Simulation summary

Within r2SCAN meta-GGA, Rh2ZnGa intermetallic (P4/mmm) is found to have a computed VBM–CBM gap of 0.00 eV.